1. monoclinic Pb7C2 (P21/m, no. 11): DFT (r2SCAN) ρ_calc 10.31 g/cm3, energy relative to the most stable decomposition products 103 meV atom⁻¹, cohesive energy per atom 3.78 eV per atom, DOS at the Fermi level 0.41 per eV per atom
2. monoclinic Pd3Sc2S6 (C2/m, no. 12): hybrid DFT (HSE06) theoretical Eg (direct) 1.00 eV
3. tetragonal MgMn2Te3 (P4/nmm, no. 129): r2SCAN+rVV10 maximum atomic magnetic moment μ_max 4.14 μ_B, saturation magnetisation μ_0M_s 0.00 T, magnetic energy difference ΔE = E_other − EFM (lowest-energy other order) -404 meV per magnetic atom
4. monoclinic MoB2O6 (Cm, no. 8): DFT (r2SCAN) magnetic moment 0.00 μ_B/atom
5. BeGaAsTe (R3m): hybrid DFT (HSE06) formation energy -0.46 eV per atom
6. monoclinic InAlSnO4 (P21/m, no. 11): r2SCAN+rVV10 volume per atom 13.0 A^3/atom
7. Mg2Sc2Te5 (C2/m): r2SCAN+rVV10 volume per atom 28.4 A^3/atom
8. rhombohedral BeCoS2 (R3m, no. 160): hybrid DFT (HSE06) theoretical Eg (direct) 2.51 eV
9. Y4InN5 (P4/mmm): DFT (r2SCAN) volume per atom 16.9 A^3/atom
10. BaCa2O3 (P3): DFT (r2SCAN) theoretical band gap 2.36 eV
11. orthorhombic Ag2MnSe3S (Pmn21, no. 31): r2SCAN+rVV10 (remark: the magnetic order is undecided) magnetic moment 0.00 μ_B/atom
12. monoclinic Nb3O5 (Cm, no. 8), no spin: DFT (r2SCAN) theoretical band gap 0.00 eV